Simulation summary

When CuNiZn<sub>2</sub>Ge (space group P2/m) (m/n superlattice, m = 1, n = 1) is calculated with DFT-r2SCAN, the ΔE<sub>f</sub> is -0.12 eV/atom.
We ran PET-OMat-S (machine-learned potential) on TiNbIr<sub>2</sub>SiGe (space group P-6m2) (m/n superlattice, m = 2, n = 2) (remark: doubtful: the cell's symmetry or starting geometry may have kept it from a lower structure) and found that its ΔE<sub>f</sub> is -0.71 eV/atom.
We ran DFT-HSE06 on HfLi<sub>2</sub>AgAuHg (space group Pc) (m/n superlattice, m = 2, n = 2) and found that its ΔE<sub>f</sub> is -0.17 eV/atom.
When Ru<sub>2</sub>Co<sub>2</sub>Cu<sub>2</sub>AlGa (space group P4mm) (m/n superlattice, m = 1, n = 1) is calculated with PET-OMat-S (machine-learned potential), the ΔE<sub>f</sub> is -0.01 eV/atom.
When Li<sub>2</sub>MnBr<sub>4</sub> (space group Cmmm) is calculated with DFT-PBEsol, the ΔE<sub>f</sub> is -1.33 eV/atom.
When YSeS (space group Pmmn) (m/n superlattice, m = 2, n = 2) is calculated with MACE-MPA-0 (machine-learned potential), the ΔE<sub>f</sub> is -1.63 eV/atom.
We ran DFT-r2SCAN on delafossite CuCoO<sub>2</sub> and found that its ΔE<sub>f</sub> is -1.14 eV/atom.
We ran DFT-HSE06 on AgInSeS (space group P3m1) (m/n superlattice, m = 3, n = 3) and found that its ΔE<sub>f</sub> is -0.45 eV/atom.
When SrO<sub>2</sub> (space group C2/c) is calculated with DFT-PBEsol, the ΔE<sub>f</sub> is -2.01 eV/atom. Measurements on SrO2 (I4/mmm) find a formation enthalpy of -156.4 kcal/mol (single crystal, 298 K).
We ran PET-OMat-S (machine-learned potential) on MoWIrPt<sub>5</sub> (space group Cm) (m/n superlattice, m = 2, n = 2) and found that its ΔE<sub>f</sub> is -0.22 eV/atom.
When Ni<sub>2</sub>TeSe<sub>3</sub>S<sub>3</sub> (space group P31m) (m/n superlattice, m = 1, n = 1) is calculated with DFT-HSE06 (remark: doubtful: it includes the strain energy of another functional's geometry), the ΔE<sub>f</sub> is 0.00 eV/atom.
When NiSnBi<sub>2</sub> (space group P3m1) is calculated with DFT-PBEsol, the ΔE<sub>f</sub> is 0.28 eV/atom.